DFT results

[one-shot HSE06 on r2SCAN+rVV10 orbitals and geometries] 4-cation-layer unsupported (101) slab of anatase TiO2 (space group I41/amd), at -2% biaxial strain, bare (remark: not checked against measurements; these methods wrongly put other TiO2 phases below rutile): energy relative to the bulk rutile (P42/mnm) phase without strain = 94.0 meV per cation, energy of the equally strained crystal that it was cut from relative to the bulk rutile (P42/mnm) phase without strain = -67.7 meV per cation